Calculated properties

| formula | space group | case | theory | remark | result |
|---|---|---|---|---|---|
| tetragonal CuAgMg4 | I422, No. 97 | - | HISS | - | calculated band-gap energy 0.00 eV |
| tetragonal Sn2NiRuTa2 | I-42d, No. 122 | (110) face, 4.3 Å thick | DFT (r2SCAN) | - | conduction band minimum below the vacuum level 4.30 eV |
| cubic MgSr3P | Pm-3m, No. 221 | neutral magnesium antisite on the strontium site (Mg_Sr), 40 atoms per supercell, pure elements as reference | rSCAN | doubtful: it includes the strain energy of another functional's geometry | defect formation energy 1.24 eV |
| monoclinic CaSrBa2Se4 | P2/m, No. 10 | neutral barium self-interstitial (Ba_i), 32 atoms per supercell, pure elements as reference | DFT (PBEsol) | - | defect formation energy 2.30 eV |
| orthorhombic Al4Co4Rh2Ru2Ti3Ta | Fmm2, No. 42 | - | WC | - | DOS near E_F (about ±0.4 eV) 0.672 states/eV per atom |
| trigonal Al2GdSi2 | P-3m1, No. 164 | neutral silicon vacancy (V_Si), simulation box of 30 atoms | HSE12s | - | DOS near E_F (about ±0.4 eV) 0.303 states/eV per atom; spin polarization near the Fermi level 8.16 %; M_tot per cell 43.6 Bohr magnetons; max. atomic spin moment m_s 7.164 Bohr magnetons |
| tetragonal CuPd2Fe | I4/mmm, No. 139 | - | PBEsol+DMFT | - | largest paramagnetic-state d-shell local moment at long times 2.869 Bohr magnetons; maximum short-time (τ = 0) d-shell moment 2.985 Bohr magnetons |
| cubic CoRuZrSc | F-43m, No. 216 | (110) face, 6.7 Å thick | r2SCAN+rVV10 | - | WF 4.29 eV |
| trigonal HgSbP | P3m1, No. 156 | - | hybrid DFT (HSE06) | - | DOS near E_F (about ±0.4 eV) 0.254 states/eV per atom |
| orthorhombic Ni5Fe | Cmmm, No. 65 | (010) face, 15.6 Å thick | hybrid DFT (HSE06) | doubtful | spin polarization near the Fermi level -31.99 % |
| orthorhombic SnAg2Pd3 | Cmmm, No. 65 | (010) face, 6.1 Å thick | r2SCAN+SOC | - | WF 4.35 eV |
| orthorhombic MgBaO2 | Pnma, No. 62 | (010) face, 5.2 Å thick | HISS | - | IP 5.05 eV |
| PtO2 | Pa-3 | (001) surface, 9.8 Å film | DFT (PBEsol) | - | conduction band minimum below the vacuum level 6.43 eV |
| rhombohedral V2CS | R-3m, No. 166 | (11-20) face, 6.1 Å thick | DFT (LDA) | - | calculated band-gap energy 0.00 eV |
| monoclinic PtHfSi | P21/m, No. 11 | neutral platinum self-interstitial (Pt_i), 36 atoms per supercell, pure elements as reference | r2SCAN+SOC | doubtful: it includes the strain energy of another functional's geometry | defect formation energy 3.86 eV |
| tetragonal FeMoBaP2 | I-4m2, No. 119 | - | DFT (PBEsol) | - | bulk modulus B 89 GPa |
| tetragonal Cu4FeLa4BaO13 | P4/m, No. 83 | neutral oxygen vacancy (V_O) (next to 2 Fe), 46 atoms per supercell, pure elements as reference | DFT (PBEsol) | - | defect formation energy 2.87 eV |
| orthorhombic NbMoSe4 | Pmma, No. 51 | - | r2SCAN+D3(BJ) | - | atomic volume 21.2 Å^3/atom |
| Ga8Te3Se4S | P1 | Bi substituting for Te (site 1 of 3), 1 in 6 | r2SCAN-L | doubtful: it includes the strain energy of another functional's geometry | substitution energy E_sub 1.45 eV |
| Sc3Pt7Si4 | P-1 | neutral Pt vacancy (next to 5 Pt, 4 Sc and 3 Si), 28-atom cell, from the pure elements | r2SCAN+D3(BJ)-ATM | doubtful: it includes the strain energy of another functional's geometry | defect formation energy 2.26 eV |
| Au3Lu | - | slab cut parallel to the (100) plane, film thickness ~7 Å | hybrid DFT (HSE06) | doubtful | DOS near E_F (about ±0.2 eV) 0.304 states/eV per atom |
| orthorhombic ordered Hf0.5Ti0.5Te2 | Imma, No. 74 | substitutional indium on the hafnium site (In_Hf), substituted fraction x = 1/4 | DFT (r2SCAN) | - | DOS near E_F (about ±0.4 eV) 0.350 states/eV per atom |
| tetragonal zinc indium selenide | P-42m, No. 111 | - | DFT (PBEsol) | doubtful | static k value 11.9 |
| monoclinic GaAl3In3P2As5 | Cm, No. 8 | - | DFT (LDA) | doubtful: it includes the strain energy of another functional's geometry | heat of formation -0.34 eV/atom |